Within PBEsol, a single Ru adatom on Cu(111) with Bi in a quarter of its top layer (remark: the same calculation in r2SCAN+rVV10 missed its lab check on metal adatoms; the adatom is metastable, as it's lower once it enters or rearranges the surface; functionals disagree on its spin; the added element's arrangement is assumed) is found to have an adsorption energy from the free atom (negative if bound) of -4.624 eV.